| Formula | Case | Method | Remark | Result |
|---|---|---|---|---|
| bare β-Si3N4(0001) | C atom (bonded to 2 C and N) of intact adsorbed aniline, coverage 0.67 per nm² | r2SCAN+rVV10 | the surface is metastable, as it has a lower form | shortest C–C bond 1.34 Å; length of the longest carbon–carbon bond 1.46 Å; interatomic distance between bonded C and N atoms 1.46 Å; height above the topmost non-hydrogen atom of the adsorbate-free surface 1.5 Å |
| hydroxylated m-HfO2(-111) slab with 2.3 singly coordinated and 2.3 bridge-bonded OH groups per nm² of surface | C atom (bonded to 3 C) of intact adsorbed benzaldehyde, θ = 0.76 nm⁻² | r2SCAN+rVV10 | - | shortest C–C bond 1.40 Å; length of the longest carbon–carbon bond 1.45 Å; height above the topmost non-hydrogen atom of the adsorbate-free surface 1.8 Å |
| Ru(0001), with a quarter layer of O in hcp hollows (2×2) | C atom (in C9H9O3Ru; bonded to 3 C and Ru; one of 2 alike) of the adsorbed product of the step Ru(dmbd)(CO)3 → C9H9O3Ru* + H* (Ru(dmbd)(CO)3 dissociates at a C-H bond of one of the diene's methyls; dmbd = 2,3-dimethylbutadiene), coverage 0.99 per nm² | r2SCAN+rVV10 | the product may have lower forms | shortest C–C bond 1.43 Å; length of the longest carbon–carbon bond 1.47 Å; interatomic distance between bonded C and Ru atoms 2.32 Å; height above the topmost non-hydrogen atom of the adsorbate-free surface 2.1 Å |
| bare W(110) | C atom (bonded to 3 C) of intact adsorbed Ru(EtCp)2, coverage 0.88 per nm² | r2SCAN+rVV10 | partly dissociated, with a bond stretched by over 18% | shortest C–C bond 1.40 Å; length of the longest carbon–carbon bond 1.49 Å; height above the topmost non-hydrogen atom of the adsorbate-free surface 3.2 Å |
| SiO2(101) (α-cristobalite, single SiOH: 4.9 nm⁻²) | C atom (in C8H13HfO; bonded to 3 C and Hf) of the adsorbed product of the step O-H* + Hf(MeCp)2Me(OMe) → O-Hf(MeCp)Me(OMe)* + MeCpH, θ = 0.61 nm⁻² | r2SCAN+rVV10 | the product may have lower forms | shortest C–C bond 1.42 Å; length of the longest carbon–carbon bond 1.49 Å; interatomic distance between bonded C and Hf atoms 2.52 Å; height above the topmost non-hydrogen atom of the adsorbate-free surface 3.8 Å |
| clean GaN(10-10) | C atom (bonded to 2 C and N) of intact adsorbed aniline, θ = 1.01 nm⁻² | r2SCAN+rVV10 | - | shortest C–C bond 1.39 Å; length of the longest carbon–carbon bond 1.40 Å; interatomic distance between bonded C and N atoms 1.43 Å; height above the topmost non-hydrogen atom of the adsorbate-free surface 2.3 Å |
| Si(100)-(2×1) with every dimer capped by one NH2 and one H, the NH2 groups aligned on one side of the row | C atom (in C5H8O2; bonded to 2 C and O) of reacted acetylacetone (enol) (inserted into a surface Si-Si bond), θ = 0.85 nm⁻² | r2SCAN+rVV10 | other products may be lower | shortest C–C bond 1.34 Å; length of the longest carbon–carbon bond 1.49 Å; interatomic distance between bonded C and O atoms 1.36 Å; height above the topmost non-hydrogen atom of the adsorbate-free surface 1.5 Å |
| Ir(111), with a quarter layer of O in fcc hollows (2×2) | C atom (in C10H9Ru; bonded to 2 C and Ru, and to Ir of the surface) of the adsorbed product of the step RuCp2 → C10H9Ru* + H* (RuCp2 dissociates at a C-H bond of a ring), coverage 0.98 per nm² | r2SCAN+rVV10 | the product may have lower forms | shortest C–C bond 1.44 Å; length of the longest carbon–carbon bond 1.45 Å; interatomic distance between bonded C and Ru atoms 2.27 Å; adsorbate–substrate bond distance d(C–Ir) 2.02 Å; height above the topmost non-hydrogen atom of the adsorbate-free surface 0.9 Å |